Relaxed structures from a DFT study of these cases:
- a 2-atom Re cluster on Cu(100)
- a single Re adatom on Cu(100)
- a 3-atom Re cluster on Cu(100)
- a 4-atom Re cluster on Cu(100)
- a 5-atom Re cluster on Cu(100)
- a 6-atom Re cluster on Cu(100)

They can include metastable forms and reference structures, such as a clean host or a free molecule. Learned potentials proposed many of the starting structures, and made any amorphous part.

A slab (Cu80Re3, net moment 1.8 μB), relaxed in PBEsol with the first 32 atoms held:
83
Lattice="10.08 0 0 0 10.08 0 0 0 25.623" pbc="T T F"
Cu 0 0 2.002
Cu 2.52 0 2.002
Cu 5.04 0 2.002
Cu 7.56 0 2.002
Cu 0 2.52 2.002
Cu 2.52 2.52 2.002
Cu 5.04 2.52 2.002
Cu 7.56 2.52 2.002
Cu 0 5.04 2.002
Cu 2.52 5.04 2.002
Cu 5.04 5.04 2.002
Cu 7.56 5.04 2.002
Cu 0 7.56 2.002
Cu 2.52 7.56 2.002
Cu 5.04 7.56 2.002
Cu 7.56 7.56 2.002
Cu 1.26 1.26 3.783
Cu 3.78 1.26 3.783
Cu 6.3 1.26 3.783
Cu 8.82 1.26 3.783
Cu 1.26 3.78 3.783
Cu 3.78 3.78 3.783
Cu 6.3 3.78 3.783
Cu 8.82 3.78 3.783
Cu 1.26 6.3 3.783
Cu 3.78 6.3 3.783
Cu 6.3 6.3 3.783
Cu 8.82 6.3 3.783
Cu 1.26 8.82 3.783
Cu 3.78 8.82 3.783
Cu 6.3 8.82 3.783
Cu 8.82 8.82 3.783
Cu 0.01 2.523 5.561
Cu 2.517 2.518 5.569
Cu 5.026 2.526 5.562
Cu 7.555 2.525 5.57
Cu 0.008 5.049 5.563
Cu 2.518 5.039 5.578
Cu 5.03 5.05 5.569
Cu 7.553 5.054 5.562
Cu 0.011 7.555 5.572
Cu 2.523 7.557 5.576
Cu 5.041 7.562 5.579
Cu 7.562 7.563 5.569
Cu 0.014 10.067 5.558
Cu 2.526 10.069 5.573
Cu 5.032 10.071 5.563
Cu 7.558 10.07 5.561
Cu 1.264 1.244 7.349
Cu 6.261 1.25 7.31
Cu 8.844 1.237 7.291
Cu 6.273 3.807 7.329
Cu 8.83 3.819 7.31
Cu 8.836 8.816 7.349
Cu 3.779 1.249 7.361
Cu 1.244 3.783 7.367
Cu 3.772 3.768 7.365
Cu 1.251 6.279 7.384
Cu 3.78 6.299 7.367
Cu 6.312 6.308 7.366
Cu 8.83 6.302 7.362
Cu 1.276 8.805 7.374
Cu 3.801 8.828 7.385
Cu 6.297 8.836 7.368
Cu 7.582 2.499 8.886
Cu 7.597 -0.001 9.1
Cu 0.002 2.484 9.101
Cu 2.469 2.508 9.087
Cu 2.516 5.026 9.107
Cu 5.023 5.054 9.112
Cu 0.002 7.537 9.101
Cu 2.531 7.549 9.094
Cu 5.055 7.559 9.11
Cu 7.572 7.617 9.09
Cu 0.019 10.061 9.09
Cu 2.544 10.078 9.1
Cu 5.08 -0.001 9.221
Cu 4.912 2.485 9.172
Cu 10.078 5.001 9.221
Cu 7.593 5.171 9.174
Re 6.523 1.475 10.858
Re 8.602 3.558 10.86
Re 6.347 3.731 10.89

A slab (Cu80Re3, net moment 0.6 μB), relaxed in RPBE with the first 32 atoms held:
83
Lattice="10.3891 0 0 0 10.3891 0 0 0 26.409" pbc="T T F"
Cu 0 0 2.063
Cu 2.598 0 2.063
Cu 5.194 0 2.063
Cu 7.792 0 2.063
Cu 0 2.598 2.063
Cu 2.598 2.598 2.063
Cu 5.194 2.598 2.063
Cu 7.792 2.598 2.063
Cu 0 5.194 2.063
Cu 2.598 5.194 2.063
Cu 5.194 5.194 2.063
Cu 7.792 5.194 2.063
Cu 0 7.792 2.063
Cu 2.598 7.792 2.063
Cu 5.194 7.792 2.063
Cu 7.792 7.792 2.063
Cu 1.299 1.299 3.9
Cu 3.896 1.299 3.9
Cu 6.493 1.299 3.9
Cu 9.091 1.299 3.9
Cu 1.299 3.896 3.9
Cu 3.896 3.896 3.9
Cu 6.493 3.896 3.9
Cu 9.091 3.896 3.9
Cu 1.299 6.493 3.9
Cu 3.896 6.493 3.9
Cu 6.493 6.493 3.9
Cu 9.091 6.493 3.9
Cu 1.299 9.091 3.9
Cu 3.896 9.091 3.9
Cu 6.493 9.091 3.9
Cu 9.091 9.091 3.9
Cu 2.603 2.598 5.722
Cu 10.384 2.598 5.722
Cu 2.601 5.203 5.725
Cu 10.386 5.203 5.725
Cu 0.007 7.792 5.728
Cu 2.591 7.792 5.728
Cu 5.201 7.792 5.742
Cu 7.785 7.792 5.742
Cu 2.601 10.381 5.724
Cu 10.386 10.381 5.724
Cu 5.205 0.006 5.754
Cu 7.782 0.006 5.753
Cu 5.207 2.598 5.754
Cu 7.78 2.597 5.754
Cu 5.205 5.189 5.754
Cu 7.782 5.189 5.754
Cu 1.299 1.286 7.539
Cu 1.299 3.909 7.54
Cu 3.888 1.287 7.556
Cu 9.099 1.287 7.556
Cu 3.888 3.908 7.557
Cu 9.099 3.908 7.556
Cu 1.299 6.493 7.577
Cu 3.897 6.503 7.569
Cu 6.493 6.479 7.599
Cu 9.09 6.503 7.569
Cu 1.299 9.091 7.577
Cu 3.897 9.081 7.569
Cu 6.493 9.105 7.599
Cu 9.09 9.081 7.568
Cu 6.493 1.317 7.66
Cu 6.493 3.877 7.66
Cu 0.013 0.005 9.346
Cu 2.585 0.005 9.347
Cu 0.075 2.597 9.319
Cu 2.522 2.597 9.319
Cu 0.013 5.19 9.347
Cu 2.585 5.19 9.347
Cu 2.602 7.792 9.35
Cu 10.385 7.792 9.35
Cu 4.956 2.597 9.423
Cu 8.031 2.597 9.423
Cu 5.125 5.261 9.435
Cu 7.862 5.261 9.435
Cu 5.198 7.792 9.379
Cu 7.789 7.792 9.379
Cu 5.125 10.323 9.435
Cu 7.862 10.323 9.435
Re 6.494 1.361 11.029
Re 6.494 3.834 11.029
Re 6.496 2.597 12.969

A slab (Cu80Re3, net moment 0.8 μB), relaxed in PBEsol with the first 32 atoms held:
83
Lattice="10.08 0 0 0 10.08 0 0 0 25.623" pbc="T T F"
Cu 0 0 2.002
Cu 2.52 0 2.002
Cu 5.04 0 2.002
Cu 7.56 0 2.002
Cu 0 2.52 2.002
Cu 2.52 2.52 2.002
Cu 5.04 2.52 2.002
Cu 7.56 2.52 2.002
Cu 0 5.04 2.002
Cu 2.52 5.04 2.002
Cu 5.04 5.04 2.002
Cu 7.56 5.04 2.002
Cu 0 7.56 2.002
Cu 2.52 7.56 2.002
Cu 5.04 7.56 2.002
Cu 7.56 7.56 2.002
Cu 1.26 1.26 3.783
Cu 3.78 1.26 3.783
Cu 6.3 1.26 3.783
Cu 8.82 1.26 3.783
Cu 1.26 3.78 3.783
Cu 3.78 3.78 3.783
Cu 6.3 3.78 3.783
Cu 8.82 3.78 3.783
Cu 1.26 6.3 3.783
Cu 3.78 6.3 3.783
Cu 6.3 6.3 3.783
Cu 8.82 6.3 3.783
Cu 1.26 8.82 3.783
Cu 3.78 8.82 3.783
Cu 6.3 8.82 3.783
Cu 8.82 8.82 3.783
Cu 5.05 0.006 5.583
Cu 7.55 0.006 5.583
Cu 2.525 2.52 5.555
Cu 5.052 2.52 5.586
Cu 7.548 2.52 5.586
Cu 10.075 2.52 5.555
Cu 2.523 5.048 5.556
Cu 5.05 5.034 5.583
Cu 7.55 5.034 5.583
Cu 10.077 5.048 5.556
Cu 0.008 7.56 5.558
Cu 2.513 7.56 5.558
Cu 5.046 7.56 5.569
Cu 7.554 7.56 5.569
Cu 2.523 10.073 5.555
Cu 10.077 10.073 5.555
Cu 1.26 1.249 7.322
Cu 3.77 1.247 7.334
Cu 8.83 1.247 7.333
Cu 1.26 3.791 7.322
Cu 3.77 3.793 7.334
Cu 8.83 3.793 7.334
Cu 3.777 6.312 7.341
Cu 8.823 6.312 7.341
Cu 3.777 8.808 7.341
Cu 8.823 8.808 7.341
Cu 6.3 1.274 7.437
Cu 6.3 3.766 7.437
Cu 1.26 6.3 7.355
Cu 6.3 6.291 7.371
Cu 1.26 8.82 7.355
Cu 6.3 8.83 7.371
Cu 0.014 0.005 9.08
Cu 2.506 0.005 9.08
Cu 0.069 2.52 9.057
Cu 2.451 2.52 9.058
Cu 4.82 2.52 9.136
Cu 7.78 2.52 9.136
Cu 0.014 5.035 9.08
Cu 2.506 5.035 9.08
Cu 4.963 5.113 9.147
Cu 7.638 5.113 9.147
Cu 2.526 7.56 9.08
Cu 5.044 7.56 9.109
Cu 7.556 7.56 9.109
Cu 10.074 7.56 9.08
Cu 4.963 10.007 9.147
Cu 7.638 10.007 9.147
Re 6.3 1.288 10.724
Re 6.3 3.752 10.724
Re 6.305 2.52 12.621

A slab (Cu80Re4), relaxed in r2SCAN+rVV10 with the first 32 atoms held:
84
Lattice="10.0709 0 0 0 10.0709 0 0 0 25.6" pbc="T T F"
Cu 0 0 2
Cu 2.518 0 2
Cu 5.035 0 2
Cu 7.553 0 2
Cu 0 2.518 2
Cu 2.518 2.518 2
Cu 5.035 2.518 2
Cu 7.553 2.518 2
Cu 0 5.035 2
Cu 2.518 5.035 2
Cu 5.035 5.035 2
Cu 7.553 5.035 2
Cu 0 7.553 2
Cu 2.518 7.553 2
Cu 5.035 7.553 2
Cu 7.553 7.553 2
Cu 1.259 1.259 3.78
Cu 3.777 1.259 3.78
Cu 6.294 1.259 3.78
Cu 8.812 1.259 3.78
Cu 1.259 3.777 3.78
Cu 3.777 3.777 3.78
Cu 6.294 3.777 3.78
Cu 8.812 3.777 3.78
Cu 1.259 6.294 3.78
Cu 3.777 6.294 3.78
Cu 6.294 6.294 3.78
Cu 8.812 6.294 3.78
Cu 1.259 8.812 3.78
Cu 3.777 8.812 3.78
Cu 6.294 8.812 3.78
Cu 8.812 8.812 3.78
Cu 0.011 2.517 5.557
Cu 2.518 2.518 5.559
Cu 5.025 2.519 5.557
Cu 7.553 2.518 5.564
Cu 0.01 5.045 5.56
Cu 2.518 5.043 5.569
Cu 5.026 5.045 5.559
Cu 7.553 5.046 5.557
Cu 0.008 7.553 5.569
Cu 2.518 7.553 5.567
Cu 5.027 7.554 5.569
Cu 7.553 7.553 5.559
Cu 0.01 10.061 5.559
Cu 2.518 10.063 5.569
Cu 5.026 10.061 5.56
Cu 7.554 10.061 5.557
Cu 6.275 1.239 7.304
Cu 8.833 1.238 7.306
Cu 1.262 1.251 7.347
Cu 3.775 1.254 7.347
Cu 1.261 3.782 7.347
Cu 3.775 3.785 7.348
Cu 6.274 3.798 7.306
Cu 8.832 3.796 7.305
Cu 6.286 6.297 7.347
Cu 8.817 6.296 7.347
Cu 6.288 8.81 7.347
Cu 8.82 8.81 7.347
Cu 1.258 6.294 7.369
Cu 3.778 6.293 7.371
Cu 1.257 8.813 7.37
Cu 3.777 8.813 7.37
Cu 7.552 2.517 8.91
Cu 2.518 0.005 9.101
Cu 0.076 2.513 9.104
Cu 2.519 2.518 9.081
Cu 4.961 2.522 9.104
Cu 0.005 5.041 9.142
Cu 2.516 5.03 9.101
Cu 7.549 5.111 9.105
Cu 2.518 7.553 9.094
Cu 5.041 7.554 9.101
Cu 7.553 7.554 9.081
Cu 10.066 7.552 9.101
Cu 7.557 9.996 9.103
Cu 5.029 10.065 9.142
Cu 5.028 5.043 9.152
Cu 0.007 10.063 9.151
Re 6.384 1.347 10.92
Re 8.721 1.349 10.922
Re 6.387 3.684 10.924
Re 8.724 3.687 10.92

A slab (Cu80Re4, net moment 2.1 μB), relaxed in r2SCAN+rVV10 with the first 32 atoms held:
84
Lattice="10.0709 0 0 0 10.0709 0 0 0 25.6" pbc="T T F"
Cu 0 0 2
Cu 2.518 0 2
Cu 5.035 0 2
Cu 7.553 0 2
Cu 0 2.518 2
Cu 2.518 2.518 2
Cu 5.035 2.518 2
Cu 7.553 2.518 2
Cu 0 5.035 2
Cu 2.518 5.035 2
Cu 5.035 5.035 2
Cu 7.553 5.035 2
Cu 0 7.553 2
Cu 2.518 7.553 2
Cu 5.035 7.553 2
Cu 7.553 7.553 2
Cu 1.259 1.259 3.78
Cu 3.777 1.259 3.78
Cu 6.294 1.259 3.78
Cu 8.812 1.259 3.78
Cu 1.259 3.777 3.78
Cu 3.777 3.777 3.78
Cu 6.294 3.777 3.78
Cu 8.812 3.777 3.78
Cu 1.259 6.294 3.78
Cu 3.777 6.294 3.78
Cu 6.294 6.294 3.78
Cu 8.812 6.294 3.78
Cu 1.259 8.812 3.78
Cu 3.777 8.812 3.78
Cu 6.294 8.812 3.78
Cu 8.812 8.812 3.78
Cu 2.505 0.004 5.563
Cu 0.007 2.514 5.567
Cu 2.512 2.513 5.564
Cu 5.038 2.509 5.566
Cu 7.559 2.512 5.569
Cu 0.003 5.037 5.569
Cu 2.51 5.033 5.561
Cu 5.038 5.033 5.579
Cu 7.562 5.033 5.566
Cu 2.507 7.564 5.556
Cu 5.038 7.561 5.561
Cu 7.558 7.559 5.564
Cu 10.067 7.566 5.563
Cu 0.003 10.068 5.564
Cu 5.034 10.069 5.569
Cu 7.557 10.064 5.567
Cu 6.3 1.243 7.345
Cu 3.761 3.743 7.329
Cu 6.314 3.757 7.34
Cu 8.828 3.771 7.345
Cu 1.247 6.306 7.344
Cu 3.749 6.322 7.301
Cu 6.327 6.311 7.329
Cu 3.764 8.824 7.344
Cu 1.262 1.271 7.371
Cu 3.767 1.257 7.359
Cu 8.819 1.252 7.354
Cu 1.268 3.773 7.367
Cu 8.814 6.304 7.359
Cu 1.249 8.822 7.368
Cu 6.298 8.803 7.367
Cu 8.8 8.809 7.371
Cu 4.996 5.075 8.927
Cu 2.521 0.022 9.1
Cu 7.548 0.003 9.114
Cu 10.067 0.004 9.093
Cu 5.037 2.393 9.131
Cu 7.592 2.48 9.118
Cu 10.068 2.523 9.114
Cu 0.037 5.038 9.103
Cu 7.677 5.035 9.131
Cu 2.481 5.073 9.107
Cu 10.049 7.55 9.1
Cu 2.496 7.575 9.088
Cu 4.998 7.59 9.107
Cu 5.033 10.034 9.103
Cu 2.488 2.525 9.202
Cu 7.545 7.583 9.202
Re 6.293 3.778 10.847
Re 3.931 3.996 10.883
Re 6.074 6.14 10.883
Re 4.74 5.33 12.556

A slab (Cu80Re4), relaxed in RPBE with the first 32 atoms held:
84
Lattice="10.3891 0 0 0 10.3891 0 0 0 26.409" pbc="T T F"
Cu 0 0 2.063
Cu 2.598 0 2.063
Cu 5.194 0 2.063
Cu 7.792 0 2.063
Cu 0 2.598 2.063
Cu 2.598 2.598 2.063
Cu 5.194 2.598 2.063
Cu 7.792 2.598 2.063
Cu 0 5.194 2.063
Cu 2.598 5.194 2.063
Cu 5.194 5.194 2.063
Cu 7.792 5.194 2.063
Cu 0 7.792 2.063
Cu 2.598 7.792 2.063
Cu 5.194 7.792 2.063
Cu 7.792 7.792 2.063
Cu 1.299 1.299 3.9
Cu 3.896 1.299 3.9
Cu 6.493 1.299 3.9
Cu 9.091 1.299 3.9
Cu 1.299 3.896 3.9
Cu 3.896 3.896 3.9
Cu 6.493 3.896 3.9
Cu 9.091 3.896 3.9
Cu 1.299 6.493 3.9
Cu 3.896 6.493 3.9
Cu 6.493 6.493 3.9
Cu 9.091 6.493 3.9
Cu 1.299 9.091 3.9
Cu 3.896 9.091 3.9
Cu 6.493 9.091 3.9
Cu 9.091 9.091 3.9
Cu 0.014 2.597 5.729
Cu 2.598 2.598 5.734
Cu 5.181 2.598 5.729
Cu 7.792 2.598 5.73
Cu 0.01 5.205 5.734
Cu 2.598 5.2 5.747
Cu 5.185 5.205 5.734
Cu 7.792 5.208 5.729
Cu 0.006 7.792 5.746
Cu 2.598 7.792 5.745
Cu 5.189 7.792 5.747
Cu 7.792 7.792 5.734
Cu 0.01 10.379 5.734
Cu 2.598 10.384 5.746
Cu 5.185 10.379 5.734
Cu 7.792 10.376 5.729
Cu 6.476 1.281 7.524
Cu 9.109 1.28 7.524
Cu 6.475 3.914 7.525
Cu 9.108 3.914 7.524
Cu 1.295 1.293 7.58
Cu 3.9 1.294 7.579
Cu 1.295 3.9 7.579
Cu 3.9 3.902 7.58
Cu 1.294 6.489 7.603
Cu 3.902 6.487 7.605
Cu 6.488 6.49 7.579
Cu 9.095 6.49 7.579
Cu 1.293 9.097 7.604
Cu 3.901 9.095 7.603
Cu 6.489 9.094 7.579
Cu 9.096 9.094 7.579
Cu 7.792 2.597 9.182
Cu 2.598 2.597 9.35
Cu 7.792 7.792 9.349
Cu 2.598 0.007 9.374
Cu 5.201 0.006 9.442
Cu 0.067 2.595 9.395
Cu 5.128 2.6 9.395
Cu 2.596 5.188 9.374
Cu 10.383 5.188 9.442
Cu 7.79 5.261 9.395
Cu 2.597 7.792 9.366
Cu 5.201 7.793 9.374
Cu 10.383 7.791 9.374
Cu 7.794 10.323 9.395
Cu 10.383 0.006 9.45
Cu 5.201 5.189 9.451
Re 6.614 1.419 11.234
Re 8.968 1.421 11.239
Re 6.615 3.775 11.238
Re 8.97 3.776 11.233

A slab (Cu80Re4), relaxed in PBEsol with the first 32 atoms held:
84
Lattice="10.08 0 0 0 10.08 0 0 0 25.623" pbc="T T F"
Cu 0 0 2.002
Cu 2.52 0 2.002
Cu 5.04 0 2.002
Cu 7.56 0 2.002
Cu 0 2.52 2.002
Cu 2.52 2.52 2.002
Cu 5.04 2.52 2.002
Cu 7.56 2.52 2.002
Cu 0 5.04 2.002
Cu 2.52 5.04 2.002
Cu 5.04 5.04 2.002
Cu 7.56 5.04 2.002
Cu 0 7.56 2.002
Cu 2.52 7.56 2.002
Cu 5.04 7.56 2.002
Cu 7.56 7.56 2.002
Cu 1.26 1.26 3.783
Cu 3.78 1.26 3.783
Cu 6.3 1.26 3.783
Cu 8.82 1.26 3.783
Cu 1.26 3.78 3.783
Cu 3.78 3.78 3.783
Cu 6.3 3.78 3.783
Cu 8.82 3.78 3.783
Cu 1.26 6.3 3.783
Cu 3.78 6.3 3.783
Cu 6.3 6.3 3.783
Cu 8.82 6.3 3.783
Cu 1.26 8.82 3.783
Cu 3.78 8.82 3.783
Cu 6.3 8.82 3.783
Cu 8.82 8.82 3.783
Cu 0.011 2.52 5.562
Cu 2.52 2.52 5.565
Cu 5.029 2.52 5.562
Cu 7.56 2.52 5.567
Cu 0.009 5.049 5.564
Cu 2.52 5.046 5.574
Cu 5.031 5.049 5.564
Cu 7.56 5.051 5.562
Cu 0.006 7.56 5.574
Cu 2.52 7.56 5.57
Cu 5.034 7.56 5.574
Cu 7.56 7.56 5.564
Cu 0.009 10.071 5.564
Cu 2.52 10.074 5.574
Cu 5.031 10.071 5.564
Cu 7.56 10.069 5.562
Cu 6.281 1.241 7.313
Cu 8.839 1.241 7.313
Cu 6.281 3.799 7.313
Cu 8.839 3.799 7.313
Cu 1.261 1.253 7.353
Cu 3.78 1.254 7.353
Cu 1.26 3.787 7.353
Cu 3.78 3.788 7.353
Cu 1.259 6.299 7.374
Cu 3.782 6.299 7.375
Cu 6.293 6.301 7.353
Cu 8.826 6.3 7.353
Cu 1.258 8.822 7.374
Cu 3.781 8.822 7.374
Cu 6.293 8.82 7.353
Cu 8.828 8.819 7.353
Cu 7.56 2.52 8.934
Cu 2.52 0.006 9.105
Cu 0.075 2.518 9.114
Cu 2.52 2.52 9.084
Cu 4.965 2.521 9.114
Cu 2.519 5.034 9.105
Cu 7.559 5.115 9.114
Cu 2.52 7.56 9.095
Cu 5.046 7.561 9.105
Cu 7.56 7.56 9.084
Cu 10.074 7.559 9.105
Cu 7.561 10.005 9.113
Cu 0.007 5.047 9.157
Cu 5.032 5.048 9.16
Cu 0.008 10.072 9.16
Cu 5.033 10.073 9.157
Re 6.394 1.354 10.913
Re 8.726 1.354 10.914
Re 6.395 3.685 10.914
Re 8.726 3.686 10.913

A slab (Cu80Re4, net moment 0.4 μB), relaxed in RPBE with the first 32 atoms held:
84
Lattice="10.3891 0 0 0 10.3891 0 0 0 26.409" pbc="T T F"
Cu 0 0 2.063
Cu 2.598 0 2.063
Cu 5.194 0 2.063
Cu 7.792 0 2.063
Cu 0 2.598 2.063
Cu 2.598 2.598 2.063
Cu 5.194 2.598 2.063
Cu 7.792 2.598 2.063
Cu 0 5.194 2.063
Cu 2.598 5.194 2.063
Cu 5.194 5.194 2.063
Cu 7.792 5.194 2.063
Cu 0 7.792 2.063
Cu 2.598 7.792 2.063
Cu 5.194 7.792 2.063
Cu 7.792 7.792 2.063
Cu 1.299 1.299 3.9
Cu 3.896 1.299 3.9
Cu 6.493 1.299 3.9
Cu 9.091 1.299 3.9
Cu 1.299 3.896 3.9
Cu 3.896 3.896 3.9
Cu 6.493 3.896 3.9
Cu 9.091 3.896 3.9
Cu 1.299 6.493 3.9
Cu 3.896 6.493 3.9
Cu 6.493 6.493 3.9
Cu 9.091 6.493 3.9
Cu 1.299 9.091 3.9
Cu 3.896 9.091 3.9
Cu 6.493 9.091 3.9
Cu 9.091 9.091 3.9
Cu 2.583 0.007 5.735
Cu 0.006 2.593 5.74
Cu 2.594 2.592 5.735
Cu 5.201 2.586 5.738
Cu 7.8 2.59 5.743
Cu 0.002 5.198 5.74
Cu 2.588 5.193 5.729
Cu 5.199 5.19 5.748
Cu 7.803 5.189 5.738
Cu 2.583 7.806 5.725
Cu 5.197 7.801 5.729
Cu 7.797 7.796 5.735
Cu 10.383 7.806 5.735
Cu 0.003 10.386 5.736
Cu 5.192 10.388 5.74
Cu 7.796 10.383 5.74
Cu 3.884 3.861 7.543
Cu 3.864 6.525 7.514
Cu 6.528 6.505 7.544
Cu 1.309 1.32 7.601
Cu 3.887 1.302 7.586
Cu 6.497 1.282 7.576
Cu 9.099 1.29 7.579
Cu 1.316 3.893 7.588
Cu 6.518 3.872 7.568
Cu 9.107 3.892 7.576
Cu 1.288 6.509 7.566
Cu 9.088 6.503 7.586
Cu 1.284 9.105 7.591
Cu 3.88 9.102 7.566
Cu 6.496 9.073 7.588
Cu 9.07 9.08 7.601
Cu 5.147 5.242 9.176
Cu 2.569 7.82 9.347
Cu 2.599 0.034 9.368
Cu 10.385 0.005 9.36
Cu 5.19 2.446 9.433
Cu 0.007 2.603 9.378
Cu 7.836 2.554 9.398
Cu 0.054 5.201 9.361
Cu 2.57 5.233 9.381
Cu 7.945 5.199 9.433
Cu 5.156 7.82 9.381
Cu 10.356 7.79 9.368
Cu 5.188 10.336 9.361
Cu 7.787 10.382 9.378
Cu 2.586 2.633 9.518
Cu 7.757 7.803 9.519
Re 6.486 3.904 11.118
Re 4.12 4.162 11.184
Re 6.227 6.27 11.183
Re 4.968 5.423 12.93

A slab (Cu80Re4), relaxed in PBEsol with the first 32 atoms held:
84
Lattice="10.08 0 0 0 10.08 0 0 0 25.623" pbc="T T F"
Cu 0 0 2.002
Cu 2.52 0 2.002
Cu 5.04 0 2.002
Cu 7.56 0 2.002
Cu 0 2.52 2.002
Cu 2.52 2.52 2.002
Cu 5.04 2.52 2.002
Cu 7.56 2.52 2.002
Cu 0 5.04 2.002
Cu 2.52 5.04 2.002
Cu 5.04 5.04 2.002
Cu 7.56 5.04 2.002
Cu 0 7.56 2.002
Cu 2.52 7.56 2.002
Cu 5.04 7.56 2.002
Cu 7.56 7.56 2.002
Cu 1.26 1.26 3.783
Cu 3.78 1.26 3.783
Cu 6.3 1.26 3.783
Cu 8.82 1.26 3.783
Cu 1.26 3.78 3.783
Cu 3.78 3.78 3.783
Cu 6.3 3.78 3.783
Cu 8.82 3.78 3.783
Cu 1.26 6.3 3.783
Cu 3.78 6.3 3.783
Cu 6.3 6.3 3.783
Cu 8.82 6.3 3.783
Cu 1.26 8.82 3.783
Cu 3.78 8.82 3.783
Cu 6.3 8.82 3.783
Cu 8.82 8.82 3.783
Cu 2.506 0.006 5.564
Cu 0.006 2.516 5.57
Cu 2.517 2.516 5.566
Cu 5.045 2.511 5.57
Cu 7.567 2.513 5.572
Cu 0.002 5.042 5.571
Cu 2.514 5.038 5.562
Cu 5.045 5.035 5.581
Cu 7.569 5.035 5.57
Cu 2.508 7.573 5.557
Cu 5.042 7.566 5.562
Cu 7.564 7.563 5.566
Cu 10.074 7.574 5.564
Cu 0.003 10.077 5.565
Cu 5.038 10.079 5.571
Cu 7.564 10.074 5.57
Cu 3.766 3.745 7.33
Cu 1.247 6.316 7.342
Cu 3.751 6.329 7.3
Cu 6.335 6.314 7.331
Cu 3.764 8.833 7.342
Cu 6.305 1.242 7.351
Cu 8.831 1.249 7.352
Cu 1.266 1.278 7.374
Cu 3.768 1.259 7.359
Cu 1.275 3.777 7.365
Cu 6.326 3.754 7.353
Cu 8.838 3.775 7.351
Cu 8.821 6.312 7.359
Cu 1.246 8.834 7.367
Cu 6.303 8.805 7.365
Cu 8.803 8.814 7.374
Cu 5 5.079 8.92
Cu 2.522 0.029 9.098
Cu 10.075 0.005 9.091
Cu 5.032 2.372 9.145
Cu 0.006 2.526 9.11
Cu 7.612 2.468 9.118
Cu 0.049 5.045 9.096
Cu 7.709 5.048 9.145
Cu 2.486 5.086 9.104
Cu 2.492 7.588 9.081
Cu 4.994 7.595 9.104
Cu 10.051 7.558 9.098
Cu 5.035 10.031 9.096
Cu 7.554 10.074 9.11
Cu 2.495 2.539 9.227
Cu 7.542 7.585 9.227
Re 6.308 3.773 10.806
Re 3.958 4.018 10.861
Re 6.062 6.123 10.86
Re 4.803 5.279 12.575

A slab (Cu80Re5, net moment 3.4 μB), relaxed in r2SCAN+rVV10 with the first 32 atoms held:
85
Lattice="10.0709 0 0 0 10.0709 0 0 0 25.6" pbc="T T F"
Cu 0 0 2
Cu 2.518 0 2
Cu 5.035 0 2
Cu 7.553 0 2
Cu 0 2.518 2
Cu 2.518 2.518 2
Cu 5.035 2.518 2
Cu 7.553 2.518 2
Cu 0 5.035 2
Cu 2.518 5.035 2
Cu 5.035 5.035 2
Cu 7.553 5.035 2
Cu 0 7.553 2
Cu 2.518 7.553 2
Cu 5.035 7.553 2
Cu 7.553 7.553 2
Cu 1.259 1.259 3.78
Cu 3.777 1.259 3.78
Cu 6.294 1.259 3.78
Cu 8.812 1.259 3.78
Cu 1.259 3.777 3.78
Cu 3.777 3.777 3.78
Cu 6.294 3.777 3.78
Cu 8.812 3.777 3.78
Cu 1.259 6.294 3.78
Cu 3.777 6.294 3.78
Cu 6.294 6.294 3.78
Cu 8.812 6.294 3.78
Cu 1.259 8.812 3.78
Cu 3.777 8.812 3.78
Cu 6.294 8.812 3.78
Cu 8.812 8.812 3.78
Cu 2.515 0.014 5.565
Cu 5.045 0.009 5.568
Cu 7.552 0.005 5.576
Cu 10.062 0.013 5.568
Cu 2.514 2.509 5.562
Cu 5.042 2.507 5.566
Cu 7.557 2.515 5.571
Cu 10.062 2.512 5.572
Cu 2.515 5.026 5.561
Cu 5.05 5.025 5.555
Cu 7.553 5.028 5.563
Cu 10.061 5.028 5.559
Cu 2.513 7.557 5.566
Cu 5.049 7.562 5.557
Cu 7.556 7.56 5.561
Cu 10.061 7.558 5.564
Cu 1.242 3.762 7.335
Cu 3.792 3.754 7.321
Cu 1.231 6.274 7.314
Cu 3.807 6.288 7.286
Cu 6.303 6.296 7.338
Cu 8.807 6.29 7.344
Cu 1.242 8.842 7.319
Cu 3.792 8.835 7.319
Cu 1.248 1.273 7.38
Cu 3.774 1.256 7.364
Cu 6.287 1.253 7.387
Cu 8.817 1.264 7.387
Cu 6.297 3.766 7.359
Cu 8.812 3.771 7.37
Cu 6.296 8.821 7.36
Cu 8.817 8.823 7.363
Cu 2.515 7.549 8.932
Cu 2.591 4.988 9.01
Cu 2.518 0.07 9.142
Cu 5.027 2.513 9.114
Cu 7.544 2.519 9.11
Cu 5.07 5.028 9.117
Cu 7.526 5.041 9.098
Cu 5.109 7.55 9.115
Cu 7.562 7.55 9.092
Cu 10.017 7.554 9.126
Cu 7.548 10.066 9.115
Cu 10.061 0.016 9.175
Cu 2.533 2.512 9.153
Cu 10.048 2.518 9.207
Cu 9.982 5.041 9.153
Cu 5.025 10.061 9.188
Re 1.292 3.906 10.911
Re 1.4 6.287 10.926
Re 3.752 6.32 10.932
Re 1.307 8.732 10.946
Re 3.643 8.65 10.956
